Calculated properties

When InCl2(H2O)–AsH2 + H2O (aqueous In–As cleavage, InAs cluster model) (hydrolysis in pure water, 3 additional explicit water molecules) is calculated with LC-ωPBE-D3(BJ)/SMD//B3LYP-D4 (remark: this method missed its lab check; the metal has fewer neighbors than in many solids, so may react far more easily than its film; the metal may hold too few waters; ωB97M-V's barriers on metals are below measured ones), the Gibbs energy of activation at 25 °C taken as the largest increase from the reactants or any preceding minimum is 69.8 kJ/mol and the lg(k/s⁻¹) per bond from Eyring theory in pure H2O at 25 °C is 0.6.
When gaseous SiF2ClI (name: chlorodifluoroiodosilane) is calculated with B2GP-PLYP-D3(BJ)//ωB97X-D3(BJ), the IE_v is 10.48 eV and the adiabatic ionization energy (AIE) is 10.05 eV.
We ran CCSD(T)//ωB97X-D3(BJ) on the gas-phase dissociation LaCl3(AsH3) → LaCl2(AsH3) + Cl (remark: not checked against measurements) and found that its bond dissociation energy D_0 is 5.52 eV.
We ran HSE06 (partly with r²SCAN force constants) + T-matrix and Boltzmann transport on indium-site erbium in bixbyite In2O3 (In(C2) site, charge q = 0, n_def = 1e20 cm⁻³) (remark: the same calculation in r2SCAN missed its lab check) and found that its average rate of phonon scattering by defects at 0.5 THz is 0.0054 ns⁻¹, its average rate of phonon scattering by defects at 1 THz is 0.094 ns⁻¹, its average rate of phonon scattering by defects at 1.5 THz is 0.58 ns⁻¹, its average rate of phonon scattering by defects at 2 THz is 2.6 ns⁻¹, its average rate of phonon scattering by defects at 3 THz is 20 ns⁻¹ and its average rate of phonon scattering by defects at 4 THz is 23 ns⁻¹.